First-principles data

V_Ge near the SiO2/Ge(001) interface, 4.9 Å into Ge from interface 1, 4-fold Ge-coordinated site by HSE (remark: one site in one model; one charge is only metastable; not converged with the cell's size; this method missed its lab check) -> trap energy E_T − E_V for the +1/0 transition, referenced to the Ge valence band -0.34 eV, depth of the (+1/0) transition level below the Ge conduction band edge 1.01 eV, Fermi level above the amorphous SiO2 VBM at which charge states +1 and 0 have equal formation energy 3.05 eV, conduction band minimum of amorphous SiO2 minus the (+1/0) charge transition level 4.42 eV, trap energy E_T − E_V for the -2/-3 transition, referenced to the Ge valence band 0.70 eV, depth of the (-2/-3) transition level below the Ge conduction band edge -0.03 eV
Ge dangling bond (backed by three O) with added O near the interface of GeO2 on Ge(001), a-GeO2 side of interface 2, d = 3.6 Å by r²SCAN (remark: one site in one model; a lower structure may be missing; the passivant also bonds to other atoms; its rebonding leaves an atom further out short of a bond; the same calculation in HSE06 missed its lab check) -> trap energy E_T − E_V for the +1/0 transition, referenced to the Ge valence band 0.04 eV, trap energy E_T − E_V for the 0/-1 transition, referenced to the Ge valence band 0.22 eV